First-principles data

DFT-r2SCAN predicts that a Mg-for-B substitution paired with a Mg-for-B substitution (Mg_B–Mg_B) in h-boron nitride (at the experimental lattice parameters, charge state -2) (remark: such values missed their lab check) has an initial-state N 1s core-level binding energy shift relative to the pristine crystal for an atom 1.2 Å from the defect center of -3.65 eV, an initial-state N 1s core-level binding energy shift relative to the pristine crystal for an atom 2.2 Å from the defect center of -3.18 eV, an initial-state N 1s core-level binding energy shift relative to the pristine crystal for an atom 2.3 Å from the defect center of -3.45 eV, an initial-state N 1s core-level binding energy shift relative to the pristine crystal for an atom 2.7 Å from the defect center of -1.77 eV, an initial-state N 1s core-level binding energy shift relative to the pristine crystal for an atom 2.8 Å from the defect center of -3.79 eV and an initial-state N 1s core-level binding energy shift relative to the pristine crystal for an atom 2.9 Å from the defect center of -1.23 eV.

DFT-r2SCAN gives an O-for-N substitution paired with an Y-for-Al substitution (O_N–Y_Al) in aluminium nitride (defect charge of +1) (remark: such values missed their lab check) an initial-state E_B(defective) − E_B(pristine) for N 1s, averaged over 2 atoms 3.8 Å from the defect center of 0.46 eV.

DFT-r2SCAN gives a Mg-for-Ga substitution paired with a Sn-for-Ga substitution (Mg_Ga–Sn_Ga) in gallium mononitride (defect charge of 0) (remark: such values missed their lab check) an initial-state N 1s core-level binding energy shift relative to the pristine crystal for an atom 1.2 Å from the defect center of -0.22 eV, an initial-state N 1s core-level binding energy shift relative to the pristine crystal for an atom 2.1 Å from the defect center of -0.62 eV, an initial-state E_B(defective) − E_B(pristine) for N 1s, averaged over 2 atoms 2.6 Å from the defect center of 0.43 eV, an initial-state E_B(defective) − E_B(pristine) for N 1s, averaged over 2 atoms 3.2 Å from the defect center of -0.85 eV, an initial-state N 1s core-level binding energy shift relative to the pristine crystal for an atom 3.5 Å from the defect center of 0.43 eV and an initial-state N 1s core-level binding energy shift relative to the pristine crystal for an atom 4.5 Å from the defect center of -0.06 eV.